Calculated properties

Compound	Space group	System	Functional	Density [g/cm³]	Cohesive energy [eV/atom]
K5Na7O6	P1	no spin	DFT-r2SCAN	2.41	2.83